EAM (force field) gives the (100) facet of monoclinic AgAl (space group No. 12) (4.1 Å thick film) a specific surface energy of 1.04 J/m^2. DFT-HSE06 predicts that the (11-20) facet of trigonal ordered Hg0.25Zn0.75Se (space group No. 156) (8.1 Å thick film) has a valence band maximum below the vacuum level of 6.25 eV. r2SCAN-L predicts that a Pb-on-In substitution (Pb_In) (6-fold site) in trigonal Pt2In3 (space group No. 164) (site fraction 1/18) has a D(E) averaged from about 0.4 eV below to about 0.4 eV above E_F of 0.277 states/eV per atom. r2SCAN+D3(BJ)-ATM predicts that Sr substituting for Y in Mg3La4Y (space group P4/mmm) (1 in 4) has a substitution energy of 0.43 eV.